First-principles data

formula	symmetry	system	method	remark	result	observed
Cu2MoO5 (copper molybdenum oxide)	C2/m, #12	neutral Va(O) (1-fold site), 32-atom cell	DFT-HSE06	doubtful	calculated widest gap in the density of states around E_F 0.890 eV; calculated HOMO-LUMO gap 0.890 eV; net spin magnetization integrated over the cell 2 μ_B; maximum spin magnetic moment on a single atom 0.719 μ_B	-
Ga5Al2Sb7 (gallium aluminum antimonide)	P1, #1	-	DFT-HSE06	-	calculated widest gap in the density of states around E_F 1.248 eV; calculated HOMO-LUMO gap 1.248 eV	-
RbSb2Se4	P-1	As substituting for Se (site 3 of 4), 1 in 24	TASK	-	calculated widest gap in the density of states around E_F 1.760 eV; calculated HOMO-LUMO gap 0.000 eV	-
La4Y2O9 (lanthanum yttrium oxide)	P1, #1	N(O) (site 8 of 9), 1 in 18	DFT-PBEsol	doubtful: it relaxed to a cell whose proportions differ from the given one's by over 8%	calculated widest gap in the density of states around E_F 3.087 eV; calculated HOMO-LUMO gap 0.268 eV	-
LiSrCuF6	P312	neutral He interstitial, 27-atom cell	LDA+U	-	calculated widest gap in the density of states around E_F 4.704 eV; calculated HOMO-LUMO gap 2.019 eV	-
Cs2SrMnBr6	P-3m1	neutral Li interstitial, 30-atom cell	PBE0	-	calculated widest gap in the density of states around E_F 2.512 eV; calculated HOMO-LUMO gap 1.923 eV; net spin magnetization integrated over the cell 14 μ_B; maximum spin magnetic moment on a single atom 4.564 μ_B	-
Hg2Zn2S3Se	Pm	-	DFT-HSE06	-	calculated widest gap in the density of states around E_F 1.284 eV; calculated HOMO-LUMO gap 1.284 eV	-
K2HgSnSe4	I-42m	neutral K vacancy, 32-atom cell	DFT-r2SCAN	-	calculated widest gap in the density of states around E_F 1.984 eV; calculated HOMO-LUMO gap 0.000 eV	undoped K2HgSnSe4 (tetragonal): band gap = 2.01 eV